Task: estimate the MACE-MPA-0 (machine-learned potential) result for a (100)-oriented surface of TaNbNi intermetallic (Fddd) (7.5-Å-thick slab).
Answer: surface energy 2.2 J/m^2

Q: What does MACE-MPA-0 (machine-learned potential) give for the (100) surface of Sr2Pt2In (C2/c) (9.9 Å film)?
A: The surface energy is 0.7 J/m^2.

Task: estimate the GGA-PBEsol result for the (110) In₂TeS surface (Pmn2₁) (15.6-Å-thick slab).
Answer: surface energy 0.2 J/m^2

Task: estimate the r2SCAN+D3(BJ)-ATM result for a (112̄0)-oriented surface of rubidium scandium telluride (RbScTe₂) (R3̄m) (10.6-Å-thick slab).
Answer: surface energy 0.5 J/m^2

Q: What does vdW-DF3-opt1 give for the (100) K₂HgGeSe₄ surface (I4̄2m) (11.9-Å-thick slab) (remark: doubtful: it includes the strain energy of another functional's geometry)?
A: The surface energy is 0.3 J/m^2.

Task: estimate the SG4 result for a (100)-oriented surface of cesium mercury tin telluride (Cs₂HgSnTe₄) (I4̄2m) (13.5-Å-thick slab) (remark: doubtful: it includes the strain energy of another functional's geometry).
Answer: surface energy 0.1 J/m^2

Q: What does r2SCAN+rVV10 give for the (10-10) surface of HfNi3Ge2 (P63/mmc) (10.5 Å film) (remark: doubtful: it includes the strain energy of another functional's geometry)?
A: The surface energy is 2.0 J/m^2.

Task: estimate the HSE06 hybrid DFT result for a (010)-oriented surface of BaCo₂Ga₅ intermetallic (Immm) (6.9-Å-thick slab) (remark: doubtful: it includes the strain energy of another functional's geometry).
Answer: surface energy 1.0 J/m^2